{"compound": "amorphous InGaZnO4 of low density (5.53 g/cm³)", "system": "O atom (of a hydroxyl; neighbours In at 2.19 Å (which has 6 O), In at 2.20 Å (6 O); H at 0.965 Å; 0.97 Å from the defect) at interstitial H (charge +1; as a hydroxyl; nearest metals In at 2.7 Å, In at 2.7 Å, Ga at 2.9 Å, In at 3.6 Å and Ga at 4.0 Å)", "method": "r2SCAN ΔSCF", "remark": "a learned potential made the glass; without the cell's charged background, about 0.2 eV higher per unit of positive charge", "core-level O 1s binding-energy shift (relative to its element's mean in the defect-free film) [eV]": 1.08}
{"compound": "alpha-Al2O3", "space_group": "R-3c", "system": "interstitial H, net spin 0 μB at charge +1 and 1 μB at charge 0", "method": "DD-r2SCAN", "remark": "one charge is never the lowest (negative U); such values missed their lab check", "relaxation energy (charge +1, from the geometry of charge 0) [eV]": 4.56}
{"compound": "a single Co adatom on monolayer WSe2", "method": "transition-state theory on r2SCAN+rVV10", "remark": "this method missed its lab check on barriers; assumes that the spin changes freely along the path", "rate per path of hopping in the easiest direction (25 °C) [s⁻¹]": 3100, "rate per path of hopping in the easiest direction (100 °C) [s⁻¹]": 310000, "rate per path of hopping in the easiest direction (250 °C) [s⁻¹]": 6.1e+07, "rate per path of hopping in the easiest direction (400 °C) [s⁻¹]": 1.1e+09}
{"compound": "amorphous mixed oxide of indium, gallium and zinc in the atomic proportions 4:2:3", "system": "O atom (bonded to 2 In and 1 Ga; 2.87 Å from the defect) at an O vacancy holding one H (charge +1; as H on metal; the missing O was bonded to 3 In; nearest metals In at 2.0 Å, In at 2.2 Å, In at 2.2 Å, Ga at 3.0 Å and Zn at 3.1 Å)", "method": "HSE06 on r2SCAN geometries", "remark": "such values missed their lab check; a learned potential made the glass", "quadrupole coupling C_Q of ¹⁷O [MHz]": 4.78}